Relaxed structures from a DFT study of these cases:
- MoOF4 adsorbed on a full inhibitor layer of aniline (bound by aniline → C6H6N* + ½ H2; 2.7 per nm²) on bare W(110)
- the reaction MoOF4 → MoOF3* + F* at a full inhibitor layer of aniline (bound by aniline → C6H6N* + ½ H2; 2.7 per nm²) on bare W(110)
- the reaction [C6H5N]H* + MoOF4 → [C6H5N]MoOF3* + HF at a full inhibitor layer of aniline (bound by aniline → C6H6N* + ½ H2; 2.7 per nm²) on bare W(110)
- the reaction MoOF4 → MoF4* + O* at a full inhibitor layer of aniline (bound by aniline → C6H6N* + ½ H2; 2.7 per nm²) on bare W(110)
- MoOF4 adsorbed on a full inhibitor layer of aniline (bound by aniline → C6H6N* + ½ H2; 2.7 per nm²), less one molecule per cell, on bare W(110)
- the reaction MoOF4 → MoF4* + O* at a full inhibitor layer of aniline (bound by aniline → C6H6N* + ½ H2; 2.7 per nm²), less one molecule per cell, on bare W(110)

They can include metastable forms and reference structures, such as a clean host or a free molecule. Learned potentials proposed many of the starting structures, and made any amorphous part.

A slab (C24F3H23MoN4OW84), relaxed in r2SCAN+rVV10 with the first 42 atoms held:
140
Lattice="12.9382 0 0 -5.9863 11.47 0 0 0 25" pbc="T T F"
W 3.862 0.273 6
W 11.586 0.819 6
W 6.373 1.365 6
W 1.159 1.912 6
W 8.883 2.458 6
W 3.669 3.004 6
W -1.545 3.55 6
W 6.179 4.096 6
W 0.965 4.643 6
W 8.69 5.189 6
W 3.476 5.735 6
W -1.738 6.281 6
W 5.986 6.827 6
W 0.772 7.374 6
W 8.497 7.92 6
W 3.283 8.466 6
W -1.931 9.012 6
W 5.793 9.558 6
W 0.579 10.104 6
W -4.635 10.651 6
W 3.09 11.197 6
W 0 0 8.235
W 7.724 0.546 8.235
W 2.51 1.092 8.235
W 10.235 1.639 8.235
W 5.021 2.185 8.235
W -0.193 2.731 8.235
W 7.531 3.277 8.235
W 2.317 3.823 8.235
W 10.042 4.37 8.235
W 4.828 4.916 8.235
W -0.386 5.462 8.235
W 7.338 6.008 8.235
W 2.124 6.554 8.235
W -3.09 7.101 8.235
W 4.635 7.647 8.235
W -0.579 8.193 8.235
W 7.145 8.739 8.235
W 1.931 9.285 8.235
W -3.283 9.832 8.235
W 4.441 10.378 8.235
W -0.772 10.924 8.235
W 3.877 0.27 10.447
W 8.464 7.937 10.447
W 3.287 8.449 10.433
W 0.592 10.098 10.446
W 3.123 11.169 10.416
W 11.597 0.837 10.454
W 6.362 1.364 10.465
W 1.153 1.922 10.528
W 8.892 2.461 10.481
W 3.643 3.006 10.486
W -1.545 3.576 10.487
W 6.206 4.085 10.467
W 0.957 4.652 10.51
W 8.682 5.181 10.456
W 3.458 5.741 10.476
W -1.734 6.283 10.505
W 5.99 6.812 10.464
W 0.75 7.387 10.457
W -1.921 9.026 10.483
W 5.803 9.552 10.508
W -4.632 10.669 10.49
W 7.877 0.509 12.597
W 10.291 1.65 12.607
W -0.167 2.743 12.649
W 4.844 4.867 12.638
W 2.075 6.562 12.595
W -3.196 7.094 12.592
W -3.244 9.865 12.646
W 4.434 10.412 12.576
W 2.655 1.029 12.724
W 5.041 2.182 12.657
W 7.543 3.276 12.709
W 9.997 4.302 12.722
W 7.318 5.99 12.72
W 4.609 7.626 12.702
W 7.096 8.733 12.658
W 1.937 9.253 12.655
W -0.644 10.977 12.71
W 2.279 3.91 12.815
W -0.501 5.524 12.761
W -0.551 8.319 12.766
W 6.86 11.466 12.821
O -2.304 8.388 13.904
N 6.34 2.196 14.351
N 1.067 3.03 14.385
N -1.691 4.725 14.426
N 2.606 5.556 14.379
C 6.646 0.792 14.553
C 1.113 1.629 14.628
C 3.971 5.993 14.569
F -0.357 6.932 14.612
C -4.943 10.306 14.664
C 2.404 10.497 14.715
C -3.607 11.002 14.657
C 8.051 0.457 14.753
C 2.396 0.995 14.85
C 4.939 4.935 14.821
C 6.338 5.331 14.909
Mo -2.494 6.482 14.88
C 6.708 6.704 14.931
C 4.29 7.374 14.885
C 5.678 7.734 14.87
C 1.403 9.478 14.87
C -0.007 9.897 14.851
C -0.378 11.294 14.879
C -0.111 0.972 14.996
H 8.037 9.275 15.028
H 3.415 10.263 15.068
C 6.821 11.044 15.083
H 6.118 2.7 15.21
H 0.714 3.563 15.178
H 2.046 5.543 15.231
H -2.837 10.47 15.212
H 8.68 1.131 15.321
H 11.99 1.558 15.342
H 3.548 8.014 15.34
H 5.924 8.68 15.331
H -0.707 9.227 15.343
H 4.736 0.146 15.433
H 9.647 2.894 15.374
H 4.583 4.067 15.37
H 7.049 4.649 15.359
H 1.632 8.585 15.44
H 7.617 6.944 15.458
H 5.978 10.542 15.537
H 3.074 1.453 15.565
C -1.546 4.076 15.67
F 9.113 5.607 15.912
C 10.462 3.103 16.062
H 0.11 5.278 16.336
F -2.491 7.728 16.357
C -0.55 4.453 16.586
C 10.566 2.478 17.295
H 9.834 1.73 17.579
C -0.447 3.815 17.817
C -1.346 2.816 18.172
H 0.334 4.114 18.506
H 11.675 2.324 19.133

A slab (C18F4H18MoN3OW84), relaxed in r2SCAN+rVV10 with the first 42 atoms held:
129
Lattice="12.9382 0 0 -5.9863 11.47 0 0 0 25" pbc="T T F"
W 3.862 0.273 6
W 11.586 0.819 6
W 6.373 1.365 6
W 1.159 1.912 6
W 8.883 2.458 6
W 3.669 3.004 6
W -1.545 3.55 6
W 6.179 4.096 6
W 0.965 4.643 6
W 8.69 5.189 6
W 3.476 5.735 6
W -1.738 6.281 6
W 5.986 6.827 6
W 0.772 7.374 6
W 8.497 7.92 6
W 3.283 8.466 6
W -1.931 9.012 6
W 5.793 9.558 6
W 0.579 10.104 6
W -4.635 10.651 6
W 3.09 11.197 6
W 0 0 8.235
W 7.724 0.546 8.235
W 2.51 1.092 8.235
W 10.235 1.639 8.235
W 5.021 2.185 8.235
W -0.193 2.731 8.235
W 7.531 3.277 8.235
W 2.317 3.823 8.235
W 10.042 4.37 8.235
W 4.828 4.916 8.235
W -0.386 5.462 8.235
W 7.338 6.008 8.235
W 2.124 6.554 8.235
W -3.09 7.101 8.235
W 4.635 7.647 8.235
W -0.579 8.193 8.235
W 7.145 8.739 8.235
W 1.931 9.285 8.235
W -3.283 9.832 8.235
W 4.441 10.378 8.235
W -0.772 10.924 8.235
W 5.992 6.82 10.449
W 3.272 8.452 10.445
W 3.109 11.163 10.412
W 3.873 0.263 10.45
W 11.584 0.843 10.455
W 6.353 1.365 10.455
W 1.16 1.912 10.522
W 8.895 2.476 10.466
W 3.658 3 10.491
W -1.538 3.573 10.472
W 6.205 4.089 10.462
W 0.986 4.632 10.475
W 8.702 5.201 10.46
W 3.47 5.741 10.474
W -1.75 6.286 10.472
W 0.745 7.38 10.458
W 8.477 7.942 10.48
W -1.938 9.015 10.505
W 5.795 9.559 10.511
W 0.571 10.091 10.458
W -4.628 10.663 10.513
W 7.823 0.542 12.525
W 10.244 1.684 12.582
W 4.858 4.877 12.641
W 2.093 6.565 12.63
W 7.026 8.74 12.646
W 4.377 10.414 12.584
W 2.64 1.057 12.717
W 5.057 2.153 12.655
W -0.142 2.721 12.663
W 7.523 3.312 12.652
W 10.01 4.363 12.726
W -0.382 5.448 12.65
W 7.328 6.004 12.685
W -3.148 7.076 12.677
W 4.616 7.632 12.713
W -0.561 8.212 12.722
W 1.887 9.25 12.7
W -3.253 9.859 12.692
W -0.71 10.894 12.712
W 2.322 3.9 12.824
W 6.792 11.463 12.814
N 6.47 2.325 14.309
F -3.372 8.472 14.292
N 1.045 3.176 14.423
N 2.699 5.572 14.384
C 6.858 0.966 14.551
C 4.067 6.014 14.577
C 2.594 10.648 14.569
C 8.273 0.632 14.656
C 1.022 1.804 14.696
O -0.343 5.38 14.67
C -5.101 10.477 14.694
C -3.748 11.128 14.665
C 2.281 1.115 14.841
C 5.046 4.965 14.828
Mo -2.026 6.05 14.806
F -0.996 7.813 14.844
C 5.796 7.761 14.815
C 5.84 0.008 14.949
F 10.06 4.215 14.917
C 6.449 5.367 14.908
C 6.836 6.731 14.909
C 4.393 7.4 14.873
C 1.58 9.662 14.921
H 3.626 10.407 14.883
C -0.241 1.174 14.958
H 7.856 9.449 15.047
H 6.205 2.837 15.15
H 0.556 3.793 15.071
C 0.225 10.139 15.103
C 6.664 11.231 15.066
H 8.967 1.303 15.163
H 2.127 5.523 15.226
H -2.978 10.601 15.229
H 11.859 1.786 15.274
H 7.163 4.672 15.336
H 6.023 8.711 15.284
H 4.934 0.37 15.423
H 4.698 4.101 15.387
H 7.772 6.984 15.395
H 3.683 8.032 15.389
H 3.007 1.564 15.511
H 1.859 8.784 15.494
H 5.817 10.747 15.532
H -0.471 9.479 15.591
F -3.237 6.561 16.189

A slab (C18F4H18MoN3OW84), relaxed in r2SCAN+rVV10 with the first 42 atoms held:
129
Lattice="12.9382 0 0 -5.9863 11.47 0 0 0 25" pbc="T T F"
W 3.862 0.273 6
W 11.586 0.819 6
W 6.373 1.365 6
W 1.159 1.912 6
W 8.883 2.458 6
W 3.669 3.004 6
W -1.545 3.55 6
W 6.179 4.096 6
W 0.965 4.643 6
W 8.69 5.189 6
W 3.476 5.735 6
W -1.738 6.281 6
W 5.986 6.827 6
W 0.772 7.374 6
W 8.497 7.92 6
W 3.283 8.466 6
W -1.931 9.012 6
W 5.793 9.558 6
W 0.579 10.104 6
W -4.635 10.651 6
W 3.09 11.197 6
W 0 0 8.235
W 7.724 0.546 8.235
W 2.51 1.092 8.235
W 10.235 1.639 8.235
W 5.021 2.185 8.235
W -0.193 2.731 8.235
W 7.531 3.277 8.235
W 2.317 3.823 8.235
W 10.042 4.37 8.235
W 4.828 4.916 8.235
W -0.386 5.462 8.235
W 7.338 6.008 8.235
W 2.124 6.554 8.235
W -3.09 7.101 8.235
W 4.635 7.647 8.235
W -0.579 8.193 8.235
W 7.145 8.739 8.235
W 1.931 9.285 8.235
W -3.283 9.832 8.235
W 4.441 10.378 8.235
W -0.772 10.924 8.235
W 3.872 0.274 10.433
W 11.593 0.831 10.444
W 0.749 7.382 10.444
W 3.285 8.453 10.435
W 0.587 10.101 10.427
W 3.117 11.174 10.418
W 6.354 1.359 10.456
W 1.156 1.922 10.527
W 8.892 2.46 10.486
W 3.644 3.014 10.473
W -1.541 3.555 10.484
W 6.206 4.083 10.462
W 0.966 4.648 10.492
W 8.703 5.198 10.493
W 3.462 5.744 10.477
W -1.761 6.269 10.495
W 5.999 6.822 10.463
W 8.478 7.915 10.477
W -1.943 9.009 10.484
W 5.805 9.553 10.508
W -4.623 10.654 10.492
W 7.835 0.516 12.593
W 10.229 1.641 12.628
W 5.012 2.159 12.646
W 4.854 4.874 12.628
W 2.099 6.572 12.613
W -0.593 8.276 12.588
W -3.301 9.845 12.62
W 4.411 10.422 12.576
W 2.627 1.08 12.691
W -0.108 2.741 12.674
W 7.473 3.267 12.673
W -0.433 5.501 12.671
W 7.329 5.994 12.69
W 4.642 7.624 12.712
W 7.094 8.746 12.683
W 1.933 9.244 12.662
W -0.699 10.936 12.696
W 12.801 0.002 12.804
W 10.022 4.338 12.766
W -3.088 7.139 12.789
W 2.296 3.914 12.859
N 6.237 2.12 14.357
F 10.113 2.74 14.376
N 2.659 5.596 14.391
C 6.57 0.716 14.543
N 1.042 3.156 14.482
C 4.037 5.996 14.578
C -5.088 10.407 14.634
C -3.743 11.071 14.583
C 1.042 1.763 14.704
F -0.22 6.104 14.721
C 0.031 9.777 14.742
C 2.406 10.516 14.737
C 7.982 0.449 14.759
C 2.302 1.059 14.818
C 4.968 4.907 14.82
O -2.802 7.227 14.799
C 5.845 7.658 14.828
C -0.427 11.163 14.839
C 6.38 5.234 14.904
C 6.838 6.576 14.918
C 4.425 7.365 14.879
C 1.46 9.442 14.853
C -0.217 1.116 14.95
Mo -2.185 5.508 14.969
H 7.891 9.38 15.002
C 6.683 11.171 15.038
H 3.422 10.326 15.097
H -2.957 10.509 15.097
H 6.07 2.628 15.225
H 0.514 3.692 15.176
H 2.083 5.593 15.232
H -0.65 9.03 15.162
H 8.587 1.184 15.279
H 11.879 1.725 15.262
H 4.58 4.038 15.342
H 7.066 4.499 15.31
H 6.114 8.588 15.315
H 7.78 6.776 15.416
H 3.74 8.03 15.389
H 1.721 8.564 15.434
H 3.044 1.475 15.492
H 5.834 10.681 15.496
H -1.283 11.42 15.454
F 9.212 4.86 15.867
F -1.169 4.29 16.069

A slab (C18F4H18MoN3OW84), relaxed in r2SCAN+rVV10 with the first 42 atoms held:
129
Lattice="12.9382 0 0 -5.9863 11.47 0 0 0 25" pbc="T T F"
W 3.862 0.273 6
W 11.586 0.819 6
W 6.373 1.365 6
W 1.159 1.912 6
W 8.883 2.458 6
W 3.669 3.004 6
W -1.545 3.55 6
W 6.179 4.096 6
W 0.965 4.643 6
W 8.69 5.189 6
W 3.476 5.735 6
W -1.738 6.281 6
W 5.986 6.827 6
W 0.772 7.374 6
W 8.497 7.92 6
W 3.283 8.466 6
W -1.931 9.012 6
W 5.793 9.558 6
W 0.579 10.104 6
W -4.635 10.651 6
W 3.09 11.197 6
W 0 0 8.235
W 7.724 0.546 8.235
W 2.51 1.092 8.235
W 10.235 1.639 8.235
W 5.021 2.185 8.235
W -0.193 2.731 8.235
W 7.531 3.277 8.235
W 2.317 3.823 8.235
W 10.042 4.37 8.235
W 4.828 4.916 8.235
W -0.386 5.462 8.235
W 7.338 6.008 8.235
W 2.124 6.554 8.235
W -3.09 7.101 8.235
W 4.635 7.647 8.235
W -0.579 8.193 8.235
W 7.145 8.739 8.235
W 1.931 9.285 8.235
W -3.283 9.832 8.235
W 4.441 10.378 8.235
W -0.772 10.924 8.235
W 3.876 0.268 10.433
W 3.283 8.452 10.438
W 0.588 10.099 10.429
W 3.114 11.166 10.419
W 11.592 0.843 10.461
W 6.359 1.361 10.46
W 1.156 1.918 10.519
W 8.895 2.472 10.475
W 3.646 3.005 10.476
W -1.525 3.579 10.476
W 6.204 4.079 10.46
W 0.974 4.645 10.507
W 8.706 5.2 10.48
W 3.463 5.743 10.476
W -1.759 6.28 10.478
W 5.993 6.822 10.456
W 0.744 7.373 10.468
W 8.473 7.924 10.467
W -1.938 9.003 10.489
W 5.8 9.557 10.51
W -4.628 10.659 10.495
W 7.85 0.526 12.572
W 10.264 1.681 12.585
W 5.038 2.152 12.648
W 4.854 4.853 12.625
W 2.115 6.579 12.629
W -0.612 8.231 12.629
W -3.294 9.85 12.617
W 4.4 10.403 12.587
W 2.64 1.068 12.695
W -0.164 2.738 12.681
W 7.507 3.267 12.678
W 10.006 4.377 12.719
W 7.319 6.003 12.656
W 4.64 7.624 12.711
W 7.09 8.754 12.674
W 1.919 9.235 12.67
W -0.681 10.92 12.693
W 12.797 0.004 12.823
W 2.307 3.874 12.815
W -0.432 5.491 12.77
W -3.148 7.149 12.782
N 6.318 2.153 14.341
N 1.021 3.082 14.437
N 2.724 5.543 14.36
C 6.658 0.757 14.541
C 4.088 5.961 14.567
C -5.052 10.35 14.622
C -3.707 11.027 14.586
C 8.074 0.475 14.734
C 1.032 1.689 14.677
C 2.481 10.529 14.678
C 2.312 1.016 14.813
F 9.682 4.421 14.779
C 5.035 4.884 14.807
F 0.213 5.537 14.796
O -3.189 7.192 14.76
C 5.843 7.659 14.836
C 0.092 9.835 14.783
C -0.346 11.216 14.841
C 6.443 5.243 14.884
C 6.851 6.597 14.904
C 4.434 7.338 14.877
C 1.512 9.474 14.854
C -0.202 1.033 15.012
Mo -1.836 5.927 14.968
H 7.94 9.32 14.986
H 3.5 10.326 15.029
H -2.922 10.478 15.115
C 6.716 11.094 15.068
H 6.108 2.656 15.203
H 0.597 3.659 15.164
H 2.136 5.527 15.191
H -0.581 9.093 15.212
H 8.687 1.185 15.282
H 11.896 1.632 15.347
H 4.658 4.018 15.343
H 7.148 4.521 15.285
H 7.812 6.83 15.343
H 6.103 8.587 15.327
H 4.775 0.02 15.434
H 3.73 7.978 15.393
H 3.018 1.445 15.518
H 1.759 8.603 15.451
H 5.883 10.583 15.532
F -0.974 7.365 15.923
F -1.463 4.654 16.354

A slab (C18F4H18MoN3OW84), relaxed in r2SCAN+rVV10 with the first 42 atoms held:
129
Lattice="12.9382 0 0 -5.9863 11.47 0 0 0 25" pbc="T T F"
W 3.862 0.273 6
W 11.586 0.819 6
W 6.373 1.365 6
W 1.159 1.912 6
W 8.883 2.458 6
W 3.669 3.004 6
W -1.545 3.55 6
W 6.179 4.096 6
W 0.965 4.643 6
W 8.69 5.189 6
W 3.476 5.735 6
W -1.738 6.281 6
W 5.986 6.827 6
W 0.772 7.374 6
W 8.497 7.92 6
W 3.283 8.466 6
W -1.931 9.012 6
W 5.793 9.558 6
W 0.579 10.104 6
W -4.635 10.651 6
W 3.09 11.197 6
W 0 0 8.235
W 7.724 0.546 8.235
W 2.51 1.092 8.235
W 10.235 1.639 8.235
W 5.021 2.185 8.235
W -0.193 2.731 8.235
W 7.531 3.277 8.235
W 2.317 3.823 8.235
W 10.042 4.37 8.235
W 4.828 4.916 8.235
W -0.386 5.462 8.235
W 7.338 6.008 8.235
W 2.124 6.554 8.235
W -3.09 7.101 8.235
W 4.635 7.647 8.235
W -0.579 8.193 8.235
W 7.145 8.739 8.235
W 1.931 9.285 8.235
W -3.283 9.832 8.235
W 4.441 10.378 8.235
W -0.772 10.924 8.235
W 3.874 0.275 10.438
W 0.749 7.388 10.444
W 3.285 8.45 10.441
W 0.591 10.105 10.429
W 3.112 11.167 10.42
W 11.592 0.838 10.452
W 6.358 1.363 10.463
W 1.158 1.92 10.524
W 8.891 2.468 10.479
W 3.643 3.012 10.474
W -1.537 3.569 10.463
W 6.205 4.081 10.466
W 0.964 4.646 10.502
W 8.692 5.192 10.476
W 3.46 5.741 10.483
W -1.762 6.278 10.49
W 5.995 6.82 10.464
W 8.486 7.916 10.486
W -1.933 9.019 10.476
W 5.806 9.551 10.512
W -4.628 10.656 10.498
W 7.851 0.524 12.596
W 10.269 1.677 12.579
W 4.854 4.861 12.63
W 2.08 6.557 12.644
W -0.602 8.247 12.604
W -3.294 9.833 12.618
W 4.407 10.404 12.582
W 2.63 1.077 12.698
W 5.027 2.157 12.653
W -0.158 2.749 12.672
W 7.507 3.266 12.7
W 9.997 4.331 12.743
W -0.412 5.533 12.651
W 7.326 6.004 12.683
W -3.091 7.157 12.705
W 4.631 7.622 12.718
W 7.084 8.743 12.698
W 1.931 9.238 12.668
W -0.689 10.933 12.696
W 12.79 0.008 12.816
W 2.286 3.898 12.867
N 6.26 2.113 14.366
N 2.657 5.568 14.416
C 6.598 0.71 14.546
N 0.991 3.127 14.465
C 4.037 5.975 14.589
C -5.108 10.382 14.613
C -3.759 11.052 14.576
C 0.996 1.729 14.69
O 10.129 4.566 14.69
C 0.072 9.765 14.723
C 2.446 10.513 14.706
C 8.014 0.445 14.761
C 2.272 1.042 14.813
C 4.98 4.892 14.816
F -0.493 5.567 14.831
C 5.831 7.654 14.838
C 1.502 9.432 14.844
C -0.399 11.15 14.834
C 6.397 5.233 14.872
C 6.84 6.586 14.906
F -2.907 7.063 14.874
C 4.415 7.346 14.886
C -0.243 1.073 15
H 7.877 9.351 14.976
H -0.606 9.008 15.132
H 3.464 10.324 15.064
H -2.977 10.502 15.108
C 6.663 11.132 15.056
H 6.062 2.609 15.235
H 0.551 3.687 15.193
H 8.607 1.167 15.315
H 11.848 1.672 15.32
H 7.078 4.497 15.289
H 2.1 5.558 15.269
H 6.091 8.58 15.337
H 4.608 4.026 15.354
H 7.769 6.795 15.423
H 3.726 8.005 15.398
H 2.984 1.453 15.524
H 1.763 8.572 15.451
H 5.824 10.628 15.517
H -1.25 11.396 15.461
Mo -2.16 5.542 16.022
F -1.128 4.433 17.143
F 9.469 5.951 17.297

A slab (C18F4H18MoN3OW84), relaxed in r2SCAN+rVV10 with the first 42 atoms held:
129
Lattice="12.9382 0 0 -5.9863 11.47 0 0 0 25" pbc="T T F"
W 3.862 0.273 6
W 11.586 0.819 6
W 6.373 1.365 6
W 1.159 1.912 6
W 8.883 2.458 6
W 3.669 3.004 6
W -1.545 3.55 6
W 6.179 4.096 6
W 0.965 4.643 6
W 8.69 5.189 6
W 3.476 5.735 6
W -1.738 6.281 6
W 5.986 6.827 6
W 0.772 7.374 6
W 8.497 7.92 6
W 3.283 8.466 6
W -1.931 9.012 6
W 5.793 9.558 6
W 0.579 10.104 6
W -4.635 10.651 6
W 3.09 11.197 6
W 0 0 8.235
W 7.724 0.546 8.235
W 2.51 1.092 8.235
W 10.235 1.639 8.235
W 5.021 2.185 8.235
W -0.193 2.731 8.235
W 7.531 3.277 8.235
W 2.317 3.823 8.235
W 10.042 4.37 8.235
W 4.828 4.916 8.235
W -0.386 5.462 8.235
W 7.338 6.008 8.235
W 2.124 6.554 8.235
W -3.09 7.101 8.235
W 4.635 7.647 8.235
W -0.579 8.193 8.235
W 7.145 8.739 8.235
W 1.931 9.285 8.235
W -3.283 9.832 8.235
W 4.441 10.378 8.235
W -0.772 10.924 8.235
W 3.274 8.453 10.444
W 3.114 11.163 10.416
W 3.881 0.259 10.452
W 11.589 0.839 10.469
W 6.356 1.366 10.451
W 1.161 1.913 10.522
W 8.901 2.476 10.467
W 3.657 2.998 10.493
W -1.533 3.566 10.474
W 6.207 4.088 10.454
W 0.987 4.633 10.494
W 8.71 5.207 10.465
W 3.467 5.739 10.474
W -1.744 6.286 10.467
W 5.988 6.827 10.452
W 0.75 7.377 10.46
W 8.467 7.937 10.459
W -1.937 9.005 10.491
W 5.799 9.559 10.511
W 0.57 10.085 10.462
W -4.63 10.663 10.498
W 7.824 0.543 12.514
W 10.242 1.689 12.605
W 4.856 4.868 12.631
W 2.108 6.572 12.627
W -3.292 9.871 12.638
W 4.382 10.406 12.593
W 2.657 1.075 12.716
W 5.073 2.152 12.653
W -0.167 2.725 12.675
W 7.533 3.318 12.65
W 10.032 4.39 12.734
W -0.391 5.446 12.666
W 7.306 6.007 12.663
W -3.19 7.157 12.684
W 4.623 7.631 12.714
W -0.58 8.186 12.736
W 7.07 8.751 12.665
W 1.892 9.247 12.692
W -0.694 10.896 12.708
W 12.811 0.004 12.821
W 2.305 3.878 12.825
N 6.489 2.324 14.305
N 1.025 3.058 14.427
N 2.676 5.563 14.386
C 6.879 0.966 14.539
C 8.298 0.628 14.636
C 4.046 5.988 14.578
C -4.963 10.328 14.646
C 2.61 10.641 14.557
C -3.63 11.03 14.628
C 1.063 1.665 14.673
O -3.204 7.444 14.703
C 2.354 1.024 14.836
C 5.005 4.918 14.816
F -0.03 5.392 14.84
Mo -1.939 6.123 14.766
C 5.809 7.698 14.831
F -0.687 7.763 14.818
F 9.957 4.411 14.917
C 6.413 5.292 14.888
C 6.825 6.645 14.901
C 4.401 7.365 14.881
C 1.586 9.665 14.917
H 3.642 10.395 14.875
C 5.863 0.019 14.963
C -0.157 0.991 15.019
H 8.033 9.298 15.006
C 0.241 10.155 15.135
C 6.79 11.054 15.075
H 8.991 1.294 15.156
H 6.214 2.821 15.152
H 0.621 3.636 15.161
H 2.091 5.558 15.22
H -2.839 10.509 15.173
H 7.12 4.581 15.3
H 6.064 8.631 15.316
H 4.96 0.396 15.433
H 11.931 1.57 15.359
H 4.642 4.054 15.364
H 7.777 6.881 15.361
H 3.7 8.012 15.391
H 1.862 8.774 15.469
H 5.965 10.532 15.539
H 3.036 1.474 15.553
H -0.453 9.501 15.636
F -1.854 5.933 16.701

A slab (C18F4H18MoN3OW84), relaxed in r2SCAN+rVV10 with the first 42 atoms held:
129
Lattice="12.9382 0 0 -5.9863 11.47 0 0 0 25" pbc="T T F"
W 3.862 0.273 6
W 11.586 0.819 6
W 6.373 1.365 6
W 1.159 1.912 6
W 8.883 2.458 6
W 3.669 3.004 6
W -1.545 3.55 6
W 6.179 4.096 6
W 0.965 4.643 6
W 8.69 5.189 6
W 3.476 5.735 6
W -1.738 6.281 6
W 5.986 6.827 6
W 0.772 7.374 6
W 8.497 7.92 6
W 3.283 8.466 6
W -1.931 9.012 6
W 5.793 9.558 6
W 0.579 10.104 6
W -4.635 10.651 6
W 3.09 11.197 6
W 0 0 8.235
W 7.724 0.546 8.235
W 2.51 1.092 8.235
W 10.235 1.639 8.235
W 5.021 2.185 8.235
W -0.193 2.731 8.235
W 7.531 3.277 8.235
W 2.317 3.823 8.235
W 10.042 4.37 8.235
W 4.828 4.916 8.235
W -0.386 5.462 8.235
W 7.338 6.008 8.235
W 2.124 6.554 8.235
W -3.09 7.101 8.235
W 4.635 7.647 8.235
W -0.579 8.193 8.235
W 7.145 8.739 8.235
W 1.931 9.285 8.235
W -3.283 9.832 8.235
W 4.441 10.378 8.235
W -0.772 10.924 8.235
W 3.874 0.28 10.439
W 0.75 7.385 10.444
W 3.285 8.446 10.437
W 0.587 10.104 10.421
W 3.11 11.154 10.407
W 11.602 0.836 10.459
W 6.353 1.365 10.457
W 1.164 1.924 10.522
W 8.89 2.474 10.486
W 3.645 3.015 10.482
W -1.54 3.567 10.479
W 6.21 4.083 10.469
W 0.964 4.641 10.513
W 8.704 5.2 10.482
W 3.461 5.739 10.478
W -1.763 6.279 10.488
W 6.001 6.816 10.465
W 8.487 7.918 10.483
W -1.937 9.023 10.471
W 5.809 9.544 10.509
W -4.624 10.659 10.494
W 7.82 0.512 12.569
W 10.212 1.581 12.578
W 4.862 4.868 12.631
W 2.102 6.573 12.627
W -0.589 8.285 12.583
W -3.291 9.881 12.616
W 4.413 10.389 12.568
W 2.627 1.098 12.704
W 5.03 2.163 12.657
W -0.186 2.782 12.702
W 7.509 3.269 12.694
W -0.415 5.594 12.689
W 7.348 5.985 12.702
W -3.117 7.166 12.723
W 4.638 7.614 12.709
W 7.088 8.731 12.692
W 1.933 9.247 12.663
W -0.702 10.938 12.704
W 12.835 0 12.794
W 10.056 4.362 12.85
W 2.245 3.905 12.876
O 10.961 2.843 13.859
N 6.287 2.139 14.364
N 2.645 5.578 14.405
C 6.623 0.736 14.546
N 0.976 3.094 14.502
C 4.022 5.986 14.583
C -4.998 10.329 14.63
C -3.676 11.045 14.598
C 8.037 0.454 14.744
C 1.025 1.695 14.729
C 2.443 10.512 14.722
C 2.317 1.042 14.826
C 4.971 4.909 14.816
F -0.235 5.943 14.795
F -2.974 7.57 14.846
C 5.803 7.679 14.835
C 0.058 9.799 14.756
C -0.384 11.191 14.844
C 6.382 5.262 14.878
Mo -2.272 5.639 14.94
C 6.814 6.619 14.901
C 4.394 7.359 14.88
C 1.484 9.452 14.858
C -0.18 0.983 15.024
H 8.011 9.299 14.989
H 3.459 10.312 15.079
H -2.879 10.521 15.129
C 6.763 11.051 15.065
H 6.095 2.636 15.233
H 0.448 3.619 15.203
H 2.07 5.593 15.245
H -0.625 9.06 15.183
H 8.652 1.176 15.273
H 11.881 1.554 15.299
H 7.078 4.547 15.305
H 6.063 8.607 15.329
H 4.602 4.042 15.357
H 7.737 6.825 15.427
H 3.692 8.02 15.371
H 1.739 8.573 15.439
H 3.035 1.476 15.515
H 5.917 10.53 15.49
H -1.227 11.461 15.471
F -1.503 4.203 15.945
F 9.142 5.428 16.049
